Computed values

monoclinic BiSbSe$_{2}$Br$_{2}$ (P2$_{1}$/m) | PBE+D3(BJ) | Br-site bond length averaged over the 2 nearest neighbours: 3.023 Å